rVV10 gives monoclinic NaAuI₃ in C2/m (remark: doubtful: it includes the strain energy of another functional's geometry) a formation energy of -0.80 eV/atom.